At the vdW-DF3-opt1 level, the (11$\bar{2}$0) face of Mo$_{2}$Ru$_{5}$ [R$\bar{3}$m] (6.7 Å film) shows a vacuum work function of 4.59 eV.

According to optB88-vdW, the (110) surface of MgSc3Au2 [P4/mmm] (9.7 Å film) has a vacuum work function of 3.99 eV.

According to PBEsol, the (110) face of Ti$_{4}$RuPd [P4/mmm] (4.3 Å film) has a vacuum work function of 4.33 eV.

At the r2SCAN+SOC level, the (110) surface of Ti2RuAu [P4/mmm] (8.6 Å film) shows a vacuum work function of 4.36 eV.

At the r²SCAN level, the (100) surface of CaMnAsH [P4/nmm] (3.8 Å film) shows a vacuum work function of 3.70 eV.

According to PBEsol, the (001) surface of Hf5Bi4 [I4/m] (5.7 Å film) has a vacuum work function of 4.32 eV.

According to PBEsol, the (100) face of TiCuGeSi [P4/nmm] (10.8 Å film) has a vacuum work function of 4.61 eV.

At the PBEsol level, the (100) face of MgNb$_{2}$Ir$_{2}$ [P4/mbm] (15.3 Å film) shows a vacuum work function of 4.21 eV.

According to PBEsol, the (101) face of ZrTa$_{5}$Nb$_{4}$ [P4/mmm] (9.7 Å film) has a vacuum work function of 3.80 eV.

According to r²SCAN, the (001) face of Sr$_{2}$FeO$_{3}$ [Immm] (12.4 Å film) has a vacuum work function of 1.36 eV.

At the HSEsol level, the (100) face of Au$_{2}$InSn [Pmmn] (4.2 Å film) (remark: doubtful) shows a vacuum work function of 4.24 eV.

At the vdW-DF3-opt1 level, the (100) face of TiNbCN [C2/m] (8.7 Å film) shows a vacuum work function of 3.54 eV.